Co2 Pt1 Rh1 [I-4m2] was studied in SevenNet-0 (machine-learned potential) (remark: without LO-TO splitting), where its highest Γ-point phonon frequency equals 205 1/cm.
Cu8 Pb1 Pt6 Sn1 [P-1] was studied in r2SCAN, where its D(E) averaged from about 0.4 eV below to about 0.4 eV above EF equals 0.324 states/eV per atom and its excess enthalpy over a mechanical mixture of C2/m Pt3Cu4Sn and C2/m Pt3Cu4Pb equals 1.160 meV atom⁻¹.